coherent rutile TiO2/SnO2 multilayer with periodic (110) stacking, 2 + 1 cation planes per period, relaxed to zero stress, P2/m, axes of the ideal rutile cell chosen so that a ≤ b
functional: DFT-LDA
remark: the same calculation in PBEsol on the r2SCAN+rVV10 structure missed its lab check; the rutile cell can't hold a distortion that may lower it
a-axis high-frequency permittivity ε_∞: 5.70
bb component of the electronic dielectric tensor: 5.64
optical-frequency dielectric constant for E ∥ c: 7.00

α-quartz SiO2 (space group P3221), Cr migration by the interstitial mechanism, path: the lowest for long-range travel along one line, charge 0
functional: r2SCAN meta-GGA
remark: a rival form or path lies close; the supercell may bias an open shell's anisotropy; not checked against measurements
lowest eigenvalue of the saddle-point elastic dipole tensor relative to the orientation-averaged ground state (positive for lattice expansion): -9.8 eV
intermediate principal component of the activation elastic dipole, saddle point minus orientation-averaged ground state (positive if it expands the crystal): -0.9 eV
largest principal value of the saddle-point elastic dipole tensor relative to the orientationally averaged ground-state dipole tensor (positive for lattice expansion): 0.9 eV